ordered AgSbTe0.5Se0.5 (space group P2_1/c), 2/2 SL by HSE06 (remark: doubtful: it includes the strain energy of another functional's geometry) → formation energy -0.14 eV per atom
CrPt (space group P4/mmm) by PBEsol → formation energy -0.13 eV per atom
CoIr2PdSi2Ge2 (space group Pm), 1/1 SL by PBEsol → formation energy -0.54 eV per atom
PdAl (space group Pnma) by HSE06 → formation energy -0.97 eV per atom; vs experiment: PdAl (phase not stated): formation enthalpy = -185 kJ/mol
ordered Hf0.5Zr0.5GaSn2 (space group Cmmm), 1/1 SL by rSCAN (remark: doubtful: it includes the strain energy of another functional's geometry) → formation energy -0.12 eV per atom
ordered Al0.5Ga0.5Te (space group P4/nmm), 4/4 SL by LDA (remark: doubtful: it includes the strain energy of another functional's geometry) → formation energy -0.25 eV per atom
Nb2CrRh (space group P4/mmm) by r2SCAN → formation energy -0.16 eV per atom
SbP5 (space group Cm) by r2SCAN (remark: doubtful: it includes the strain energy of another functional's geometry) → formation energy 0.14 eV per atom